Computed values

Experiment gives FeO4V2 (Fd-3m) a saturation moment per atom of 0.151 μB (spinel). According to r2SCAN+U+rVV10, coulsonite (FeO$_4$V$_2$) has a largest local moment of 3.31 Bohr magnetons, a μ$_{0M}$ of 0.00 T and an energy gain of the FM state over the most stable alternative spin configuration of -46 meV per magnetic atom. According to r2SCAN+U, monoclinic GaNiO$_3$ (space group P2$_1$/m) (remark: the magnetic order is undecided) has a largest local moment of 1.66 Bohr magnetons, a μ$_{0M}$ of 0.00 T and an energy gain of the FM state over the most stable alternative spin configuration of -103 meV per magnetic atom.